DFT results

R3m-phase InGaZnO4 doped on the Ga site at Sn/(Sn + Ga) = 25 at.% (3.1×10²¹ Sn atoms/cm³), crystalline, separate Ga and Zn layers, periodic dopants (q = 0), undoped r2SCAN cell, w/o SOC / TASK on r2SCAN geometries (remark: the same calculation in HSE06 missed its lab check) / m*_opt (electrons): 0.692 mₑ / bare plasma energy: 2.47 eV
substitutional P at a site 2.3 Å below the Pt(111) surface, relaxed P position: off-site / rev-vdW-DF2 / signed vertical distance of P above the clean slab's top atoms: -0.96 Å / Δr(P) relative to the lattice site: 1.67 Å / P–Pt nearest-neighbour distance: 2.17 Å / net Bader charge of P: 0.75 e / maximum displacement of the host atoms: 1.03 Å
aqueous conversion of [Cu(C6H5O7)(H2O)]²⁻ (roughly tetrahedral, singlet, ligand bound by 1 alcohol OH and 2 carboxyl O, protonated at coordinated alcohol O) to [Cu(C6H5O7)(H2O)2]²⁻ (tetrahedral, singlet, ligand bound by 1 alcohol OH and 1 carboxyl O, protonated at coordinated alcohol O), balanced by liquid water; ligand, in any protonation state: citrate / r2SCAN-D4/SMD//B3LYP-D4 with no outer waters (remark: not checked against measurements) / ΔG°(25 °C): 6.9 kJ mol⁻¹
elementary step CCCHCHCHO* + O* → CCCHCCHO* + OH* on Cu(111) / optB88-vdW//rev-vdW-DF2 (remark: not checked against measurements) / ΔE_rxn (species adsorbed separately): -0.13 eV
aqueous cleavage of the Si-H bond of Si(NH2)3-H (a cluster model of hydrogen-rich nitride or polysilazane) by water, 3 additional explicit water molecules, pure water, associative pathway, not the lowest one found / r2SCAN-D4/SMD//B3LYP-D4 (remark: this method missed its lab check) / Gibbs free energy of activation ΔG‡ at 25 °C for the greatest climb from the reactants or any previously reached minimum: 89.5 kJ mol⁻¹
gas-phase reaction HfCl2 → HfCl + Cl / ωB97M-V//PBE0-D3(BJ) (remark: not checked against measurements; spin-contaminated; spin-orbit coupling is treated only roughly) / bond-breaking enthalpy at 298 K: 518.3 kJ mol⁻¹ / Δ_rG (298 K, 1 bar): 483 kJ mol⁻¹ / Δ_rG (500 K, 1 bar): 458 kJ mol⁻¹ / Δ_rG (700 K, 1 bar): 433 kJ mol⁻¹
pristine Co(0001), surface Co atom (bonded to 9 Co, and to F of the adsorbate; 0.1 Å above the adsorbate-free surface's top heavy atom; one of 7 alike) beside reacted SF6 (split into F4S (on Co) and 2 × F (on Co)), areal coverage of 1.19 per square nanometer / RPBE ΔSCF on r2SCAN+rVV10 geometries (remark: its lab check passed, but had no case like this; its calibration, in a metal, may not carry over; other products may be lower; about the mean of a spin-split line) / Co 2p3/2 binding energy (referenced to the Fermi level, calibrated to one measured line): 778.10 eV
low-density a-InGaZnO4 model with ρ = 4.75 g·cm⁻³, O atom (bonded to 2 In and 1 Ga; 2.34 Å from the defect) at interstitial H (charge +1; as a hydroxyl; nearest metals In at 2.5 Å, In at 2.6 Å, In at 2.7 Å, Zn at 2.9 Å and Ga at 3.2 Å) / DFT (r2SCAN) (remark: not checked against measurements; a learned potential made the glass; without the cell's charged background, about 0.2 eV higher per unit of positive charge; with the core hole its sign may differ) / initial-state ΔBE(O 1s) vs. the O mean in the defect-free film: 0.14 eV / initial-state contribution to the O 1s binding energy shift, referenced to the same atom with no defect present: 0.20 eV
adsorbate-free InP(001) in the 2×4 mixed-dimer structure, reaction Ga(C2H5)3(g) → Ga(C2H5)2* + C2H5* (dissociative adsorption; Ga(C2H5)2 goes to the P atom and C2H5 to the In atom) at the two atoms of one dimer (bare In and bare P), 2.77 nm² supercell / transition-state theory on rev-vdW-DF2//r2SCAN+rVV10 (remark: r2SCAN+rVV10 missed its lab check on barriers; a lower path may exist) / common logarithm of the rate constant in s⁻¹ for the adsorbed reactant to cross the barrier at 400 °C: 9.4 / common logarithm of the rate constant in s⁻¹ for the adsorbed reactant to cross the barrier at 550 °C: 10.1 / common logarithm of the rate constant in s⁻¹ for the adsorbed reactant to cross the barrier at 700 °C: 10.5
bare Al(111) surface, reaction Ru(dmbd)(CO)3 → Ru(dmbd)(CO)2* + CO* (dissociative adsorption; dmbd = 2,3-dimethylbutadiene), 1.10 nm² supercell / transition-state theory on rev-vdW-DF2//r2SCAN+rVV10 (remark: r2SCAN+rVV10 missed its lab check on barriers; a higher saddle may lie on the way) / common logarithm of the rate constant in s⁻¹ for the adsorbed reactant to cross the barrier at 100 °C: 6.6 / common logarithm of the rate constant in s⁻¹ for the adsorbed reactant to cross the barrier at 200 °C: 8.0 / common logarithm of the rate constant in s⁻¹ for the adsorbed reactant to cross the barrier at 300 °C: 8.9 / common logarithm of the rate constant in s⁻¹ for the adsorbed reactant to cross the barrier at 400 °C: 9.5
hydrogen-terminated germanium (100)-(2×1) with one hydrogen atom at each end of every dimer, band of the skeletal bend at N bonded to two C and Hf (mixed with the skeletal bend at Hf bonded to Ge and three N; torsion of CH3 bonded to N; one mode per cell) at the reacting site after the step Ge-H* + Hf(NMe2)4 → Ge-Hf(NMe2)3* + HNMe2, 1.3 nm² surface cell / rev-vdW-DF2 (remark: not checked against measurements; the product may have lower forms) / out-of-plane IR intensity per cell: 0.5 km/mol
diamond cubic Si (Fd-3m), Se on Si's site next to a vacancy of Si, charge 0, spin 1, about C3v symmetry, nucleus: Si with 3 Si at 2.35 to 2.37 Å, with the most spin, mean of 3 alike / DD-PBE0 on HSE06 geometries (remark: the ground state is unsure; the isotropic part lacks core polarization) / isotropic part of the ²⁹Si hyperfine tensor: -216 MHz / silicon-29 dipolar hyperfine coupling constant (A∥ − A_iso)/2: -16.9 MHz
a regular O atom near the interface of amorphous SiO2 on amorphous InGaZnO4 (model 2), 3.0 Å into the amorphous SiO2 from interface 2, total charge +1, reaction: O-H → H on another O, sought towards the channel's middle / HISS (remark: one path at one site in one model; not checked against measurements) / E_TS − E_IS: 0.26 eV / barrier height for the reverse reaction: 0.19 eV / reaction energy ΔE_r (E_FS − E_IS): 0.07 eV
monoclinic HfO2 (P21/c, no. 14), zirconium on the hafnium site, charge -1, spin 1/2, about C1 symmetry, nucleus: Zr with 7 O at 2.11 to 2.30 Å, part of the defect and with the most spin / hybrid DFT (HSE06) (remark: hardly checked against measurements for such a metal; much of the isotropic part may be the PAW potential's error; the isotropic part is numerically unsure by about 3 MHz; the orbital term is left out, and may be large; the isotropic part lacks core polarization) / ⁹¹Zr principal hyperfine coupling constant of smallest magnitude: 51.6 MHz / intermediate-magnitude principal value of the ⁹¹Zr hyperfine tensor: 80.6 MHz / largest-magnitude principal value of the ⁹¹Zr hyperfine tensor: 104 MHz
gas-phase reaction AlH2(NH2) → AlH + NH3 / transition-state theory on PBE0-D3(BJ) (remark: not checked against measurements) / base-10 logarithm of the high-pressure limiting rate constant (in s⁻¹) at 200 °C: -17.8 / base-10 logarithm of the high-pressure limiting rate constant (in s⁻¹) at 300 °C: -12.3 / base-10 logarithm of the high-pressure limiting rate constant (in s⁻¹) at 400 °C: -8.4
aqueous Si-Si bond oxidation reaction SiH2(OH)-SiH2F + H2O2 (cluster model of silicon), 3 addl. explicit H2O, 1 M etchant, alt. path (not lowest found), stepwise oxidation / PBE0-D3(BJ)/SMD//B3LYP-D4 (remark: this method missed its lab check) / Gibbs free energy of activation ΔG‡ at 25 °C for the greatest climb from the reactants or any previously reached minimum: 79.8 kJ mol⁻¹
clean C54-TiSi2(001) slab, Cl atom (bonded to Ti and Si of the surface) of reacted Si2Cl6 (split into Cl2Si2 (on Si and Ti), 3 × Cl (on Ti) and Cl (on Si and Ti)), areal coverage of 0.64 per square nanometer / PBEsol ΔSCF on r2SCAN+rVV10 geometries (remark: its lab check passed, but had no case like this; the thin slab distorts; the surface is metastable, as it has a lower form; other products may be lower) / Cl 2p3/2 binding energy (referenced to the Fermi level, calibrated to one measured line): 198.41 eV
gas-phase dissociative electron attachment e⁻ + AlH(OtBu) → AlH⁻ + OtBu / ωB97M-V//ωB97X-D3(BJ) (remark: not checked against measurements) / thermochemical threshold at 0 K: 3.28 eV
surface-fluorinated α-Al2O3(0001), 15.3 F nm⁻², ligand transfer F* + GeCl4 → Cl* + GeFCl3, which hands Cl to a top Al atom (originally bonded to 3 O and 3 F), 1.37 nm² supercell / ωB97M-V//r2SCAN+rVV10 (remark: not checked against measurements; a surface atom is also pulled from its site; the product has a lower form) / reaction energy from the separated reactants to the separated products: 2.84 eV / desorption energy of the volatile product: 0.74 eV
O vacancy in amorphous In–Ga–Zn–O with a cation ratio In:Ga:Zn of 1:2:1, model 6 (171 atoms/cell) / hybrid DFT (HSE06) (remark: a learned potential made the glass; not checked against measurements; the RPA puts such levels lower in energy) / (+2/0) charge transition level below the conduction band minimum, between the most stable site of each charge state: -0.08 eV
the reaction CH3CHC(O)CHCHCHCH* + O* → CH3CHC(O)CHCHCHC* + OH* on Rh(111) / harmonic transition-state theory on rev-vdW-DF2 (remark: this method missed its lab check on barriers) / log10(k_f/s⁻¹) at 200 °C, per site at unit coverages: 1.2 / log10(k_f/s⁻¹) at 300 °C, per site at unit coverages: 3.4 / log10(k_f/s⁻¹) at 400 °C, per site at unit coverages: 4.9 / log10 k_b (s⁻¹ per site, unit coverages) at 300 °C: 4.4
gaseous GaMe2(CF3), name: dimethyl(trifluoromethyl)gallium / ωB97X-D3(BJ) / Hirshfeld charge of the gallium atom: 0.53 e / Hirshfeld group charge of each methyl ligand: -0.13 e / Hirshfeld charge of the trifluoromethyl group: -0.27 e
Al(CH3)3 on a clean GaP(110) slab, intact molecule, surface coverage 0.80 nm^-2 / RPBE-D3//r2SCAN+rVV10 (remark: the same calculation in r2SCAN+rVV10 missed its lab check) / adsorption energy referenced to ½ (AlMe3)2: -0.73 eV
β-Si3N4(0001) surface with 6.0 NH2/nm² and 6.0 NH/nm², reaction N-AlEt2* + NH3 → N-AlEt(NH2)* + C2H6 (co-reactant's ligand exchange; following N-H* + AlEt3 → N-AlEt2* + C2H6; the grafted Al is bonded to one N and two NH2 of the surface), 1.50 nm² supercell / RPBE//r2SCAN+rVV10 (remark: r2SCAN+rVV10 missed its lab check on barriers; a higher saddle may lie on the way; a lower path may exist) / barrier height referenced to the adsorbed state: 1.72 eV / energy of the transition state above the separated reactants: 1.72 eV / backward barrier from the adsorbed products: 2.74 eV